RPBE on r²SCAN geometries gives a W(i) center in Ti2AlN (P6_3/mmc) (remark: not checked against measurements; a lower, disordered structure isn't counted) a W defect formation energy (reference: elemental bulk W) of 3.67 eV.

rev-vdW-DF2 on r²SCAN+rVV10 geometries predicts that one H2O molecule in La2O3 (amorphous) (lowest-energy interstitial site of one cell, centre 2.48 Å from the nearest pristine host atom, shortest contact with the host H···O 1.47 Å) (remark: not checked against measurements; a learned potential made the glass; for the intact gas, which may also react with the glass; a structure isn't fully relaxed) has an E_sol (vs. free gas, < 0 if bound) of -1.11 eV.

r²SCAN+rVV10 on r²SCAN geometries gives an extra K atom in amorphous ZrO2 (charge +1, Fermi level at mid-gap, mean over cells' lowest sites) (remark: not checked against measurements; a learned potential made the glass) a solution energy with respect to elemental bulk K of -1.72 eV and a solution energy relative to a free K atom of -2.63 eV.

PBEsol on rescaled r²SCAN geometries gives B trapped at a vacancy of Al in CuAl2 (I4/mcm) (B next to 4 Al and 4 Cu, including the vacancy's formation, B taken from α-rhombohedral B, removed Al referred to the pure element) (remark: not checked against measurements) a solution energy without ZPE correction of 2.07 eV.